the gas-phase silylation NbH3Cp2 + SiH4 → NbH2(SiH3)Cp2 + H2 by ωB97M-V//ωB97X-D3(BJ) (remark: not checked against measurements) → 298 K reaction enthalpy -31.2 kJ mol⁻¹, Gibbs free energy of reaction at 100 °C and 1 bar -19.1 kJ mol⁻¹, Gibbs free energy of reaction at 200 °C and 1 bar -16.4 kJ mol⁻¹, Gibbs free energy of reaction at 300 °C and 1 bar -14.0 kJ mol⁻¹, Gibbs free energy of reaction at 400 °C and 1 bar -11.9 kJ mol⁻¹
gas-phase silylation NbH3Cp2 + Si2H6 → NbH2(SiH3)Cp2 + SiH4 by PW6B95-D3(BJ)//ωB97X-D3(BJ) (remark: not checked against measurements) → 298 K reaction enthalpy -52.4 kJ mol⁻¹
gas-phase formation of WH4(O) and AlH2Cl from WH3(O)Cl and AlH3 via ligand exchange by PBE0-D3(BJ)//ωB97X-D3(BJ) (remark: not checked against measurements) → 298 K reaction enthalpy 33.1 kJ mol⁻¹
gas-phase reaction TaCl5 + CH3SH → Ta(CH3S)Cl4 + HCl by r2SCAN-D4//ωB97X-D3(BJ) (remark: the same calculation in ωB97M-V missed its lab check on transition metals' reaction enthalpies) → 298 K reaction enthalpy 19.2 kJ mol⁻¹
gas-phase formation of HfHI3 and GeH3I from HfI4 and GeH4 via ligand exchange by PBE0-D3(BJ)//ωB97X-D3(BJ) (remark: not checked against measurements) → 298 K reaction enthalpy 115.6 kJ mol⁻¹
gas-phase formation of NbBr4I and SiH2BrI from NbBr5 and SiH2I2 via ligand exchange by ωB97M-V//ωB97X-D3(BJ) (remark: not checked against measurements) → 298 K reaction enthalpy -2.0 kJ mol⁻¹, Gibbs free energy of reaction at 100 °C and 1 bar -7.0 kJ mol⁻¹, Gibbs free energy of reaction at 200 °C and 1 bar -8.3 kJ mol⁻¹, Gibbs free energy of reaction at 300 °C and 1 bar -9.5 kJ mol⁻¹, Gibbs free energy of reaction at 400 °C and 1 bar -10.8 kJ mol⁻¹
the gas-phase ligand exchange BBr2CH2CH3 + Zn(C2H5)2 → BBr(CH2CH3)2 + Zn(C2H5)Br by r2SCAN-D4//ωB97X-D3(BJ) (remark: not checked against measurements) → 298 K reaction enthalpy -118.2 kJ mol⁻¹
gas-phase ligand exchange via proton transfer RuCl4 + (CH3)2NNH2 → Ru(CH3N(CH3)NH)Cl3 + HCl by CCSD(T)//ωB97X-D3(BJ) (remark: the same calculation in ωB97M-V missed its lab check on transition metals' reaction enthalpies; a ground state's spin is unsure) → 298 K reaction enthalpy -85.5 kJ mol⁻¹
gas-phase ligand exchange Pt(acac)2 + BCl3 → Pt(acac)Cl + BCl2OC(CH3)(CHC(CH3)(O)), acac: acetylacetonate by PBE0-D3(BJ)//ωB97X-D3(BJ) (remark: not checked against measurements) → 298 K reaction enthalpy 18.6 kJ mol⁻¹
gas-phase formation of SiF(CH2CH3)3 and Zn(C2H5)F from SiF2(CH2CH3)2 and Zn(C2H5)2 via ligand exchange by PW6B95-D3(BJ)//ωB97X-D3(BJ) (remark: not checked against measurements) → 298 K reaction enthalpy 38.8 kJ mol⁻¹
Pt(CH3)2(cod)(g) + Al(CH3)2Cl(g) → Pt(CH3)(cod)Cl(g) + Al(CH3)3(g), cod: 1,5-cyclooctadiene by PW6B95-D3(BJ)//ωB97X-D3(BJ) (remark: not checked against measurements) → 298 K reaction enthalpy 49.3 kJ mol⁻¹
gas-phase formation of Pt(CH2CHCH2)(CH3) and Ga(CH2CHCH2)(CH3)2 from Pt(CH2CHCH2)2 and Ga(CH3)3 via ligand exchange by ωB97M-V//ωB97X-D3(BJ) (remark: not checked against measurements) → 298 K reaction enthalpy 127.1 kJ mol⁻¹, Gibbs free energy of reaction at 100 °C and 1 bar 110.0 kJ mol⁻¹, Gibbs free energy of reaction at 200 °C and 1 bar 105.7 kJ mol⁻¹, Gibbs free energy of reaction at 300 °C and 1 bar 101.5 kJ mol⁻¹, Gibbs free energy of reaction at 400 °C and 1 bar 97.3 kJ mol⁻¹
reaction ZnCl2(g) + Si2Cl6(g) → Zn(SiCl3)Cl(g) + SiCl4(g) by PBE0-D3(BJ)//ωB97X-D3(BJ) (remark: not checked against measurements) → 298 K reaction enthalpy 1.8 kJ mol⁻¹
the gas-phase protolysis Ta(CH3O)(CH3)3Cl + CH3OH → Ta(CH3O)2(CH3)3 + HCl by PBE0-D3(BJ)//ωB97X-D3(BJ) (remark: the same calculation in ωB97M-V missed its lab check on transition metals' reaction enthalpies) → 298 K reaction enthalpy 7.9 kJ mol⁻¹
the gas-phase protolysis SiHF3 + H2 → SiH2F2 + HF by CCSD(T)//ωB97X-D3(BJ) → 298 K reaction enthalpy 149.4 kJ mol⁻¹
the gas-phase ligand exchange ReCl5 + AlI3 → ReCl4I + AlClI2 by PBE0-D3(BJ)//ωB97X-D3(BJ) (remark: not checked against measurements; strong spin-orbit coupling is left out) → 298 K reaction enthalpy -23.7 kJ mol⁻¹
the gas-phase ligand exchange SiH3N(CH3)2 + Ga(CH3)3 → SiH2(CH3)(N(CH3)2) + GaH(CH3)2 by r2SCAN-D4//ωB97X-D3(BJ) (remark: not checked against measurements) → 298 K reaction enthalpy -15.2 kJ mol⁻¹
gas-phase protolysis Pt(MeCp)(CH3)(NH2)2 + NH3 → Pt(MeCp)(NH2)3 + CH4 by PBE0-D3(BJ)//ωB97X-D3(BJ) (remark: the same calculation in ωB97M-V missed its lab check on transition metals' reaction enthalpies; a ground state's spin is unsure) → 298 K reaction enthalpy 31.0 kJ mol⁻¹
gas-phase formation of HfBrF3 and BBr2F from HfF4 and BBr3 via ligand exchange by r2SCAN-D4//ωB97X-D3(BJ) (remark: not checked against measurements) → 298 K reaction enthalpy -46.8 kJ mol⁻¹
gas-phase reaction SiF4 + Si(CH3)3(N(CH3)2) → SiF3N(CH3)2 + SiF(CH3)3 by CCSD(T)//ωB97X-D3(BJ) (remark: not checked against measurements) → 298 K reaction enthalpy -26.5 kJ mol⁻¹
reaction WOF4(g) + Si2Cl6(g) → WO(SiCl3)F3(g) + SiCl3F(g) by CCSD(T)//ωB97X-D3(BJ) (remark: not checked against measurements) → 298 K reaction enthalpy -16.6 kJ mol⁻¹
bimolecular oxidative-addition reaction between RuH2(PF3)3(g) and Si2H6(g) producing RuH2(SiH3)2(PF3)3(g) by ωB97M-V//ωB97X-D3(BJ) (remark: this method missed its lab check on transition metals' reaction enthalpies; an atom bridges the metal and another atom in the product; the path may end in a higher isomer of the product) → 298 K reaction enthalpy -155.2 kJ mol⁻¹, Gibbs free energy of reaction at 100 °C and 1 bar -85.1 kJ mol⁻¹, Gibbs free energy of reaction at 200 °C and 1 bar -65.9 kJ mol⁻¹, Gibbs free energy of reaction at 300 °C and 1 bar -46.8 kJ mol⁻¹, Gibbs free energy of reaction at 400 °C and 1 bar -27.7 kJ mol⁻¹
gas-phase formation of Ta(CH3)4I and Al(CH3)2I from Ta(CH3)3I2 and Al(CH3)3 via ligand exchange by CCSD(T)//ωB97X-D3(BJ) (remark: not checked against measurements) → 298 K reaction enthalpy 11.3 kJ mol⁻¹
Ir(hfac)(CO)2 + SiH2Cl2 → Ir(SiH2Cl)(hfac)Cl(CO)2 (gas phase, oxidative addition), hfac: hexafluoroacetylacetonate by r2SCAN-D4//ωB97X-D3(BJ) (remark: the same calculation in ωB97M-V missed its lab check on transition metals' reaction enthalpies) → 298 K reaction enthalpy -6.2 kJ mol⁻¹
gas-phase abstraction ScCp2Cl + GeH3 → ScCp2 + GeH3Cl by PBE0-D3(BJ)//ωB97X-D3(BJ) (remark: the same calculation in ωB97M-V missed its lab check on transition metals' reaction enthalpies) → 298 K reaction enthalpy 73.2 kJ mol⁻¹
insertion channel of the gas-phase SiF2 + RuCl2(CO)3 reaction leading to Ru(SiClF2)Cl(CO)3 by CCSD(T)//ωB97X-D3(BJ) (remark: the same calculation in ωB97M-V missed its lab check on transition metals' reaction enthalpies) → 298 K reaction enthalpy -293.6 kJ mol⁻¹
gas-phase formation of GaHF2 and GeH3F from GaF3 and GeH4 via ligand exchange by ωB97M-V//ωB97X-D3(BJ) (remark: not checked against measurements) → 298 K reaction enthalpy -3.9 kJ mol⁻¹, Gibbs free energy of reaction at 100 °C and 1 bar -11.4 kJ mol⁻¹, Gibbs free energy of reaction at 200 °C and 1 bar -13.4 kJ mol⁻¹, Gibbs free energy of reaction at 300 °C and 1 bar -15.5 kJ mol⁻¹, Gibbs free energy of reaction at 400 °C and 1 bar -17.6 kJ mol⁻¹
gas-phase ligand exchange MoCp2Cl2 + SiH3N(CH3)2 → Mo(N(CH3)2)Cp2Cl + SiH3Cl by r2SCAN-D4//ωB97X-D3(BJ) (remark: not checked against measurements) → 298 K reaction enthalpy 45.7 kJ mol⁻¹
the gas-phase ligand exchange ScBr3 + BCl3 → ScBr2Cl + BBrCl2 by PW6B95-D3(BJ)//ωB97X-D3(BJ) (remark: not checked against measurements) → 298 K reaction enthalpy 12.8 kJ mol⁻¹
the gas-phase insertion NiCl2 + SiF2 → Ni(SiClF2)Cl by CCSD(T)//ωB97X-D3(BJ) (remark: the same calculation in ωB97M-V missed its lab check on transition metals' reaction enthalpies; a large T1 diagnostic; the bond is only partly broken in the product) → 298 K reaction enthalpy -158.3 kJ mol⁻¹
gas-phase reaction GaH2F + H2 → GaH3 + HF by ωB97M-V//ωB97X-D3(BJ) → 298 K reaction enthalpy 89.5 kJ mol⁻¹, Gibbs free energy of reaction at 100 °C and 1 bar 86.4 kJ mol⁻¹, Gibbs free energy of reaction at 200 °C and 1 bar 85.9 kJ mol⁻¹, Gibbs free energy of reaction at 300 °C and 1 bar 85.4 kJ mol⁻¹, Gibbs free energy of reaction at 400 °C and 1 bar 85.1 kJ mol⁻¹
gas-phase formation of Ta(CH3)F4 and In(CH3)2F from TaF5 and In(CH3)3 via ligand exchange by PW6B95-D3(BJ)//ωB97X-D3(BJ) (remark: not checked against measurements) → 298 K reaction enthalpy 40.9 kJ mol⁻¹